Simulation summary

ordered Cd0.75Zn0.25S (P-43m, No. 215) by PBEsol => heat of formation -0.66 eV atom⁻¹
Ag2Al2S3Te (C2) by MACE-MPA-0 (machine-learned potential) => heat of formation -0.64 eV atom⁻¹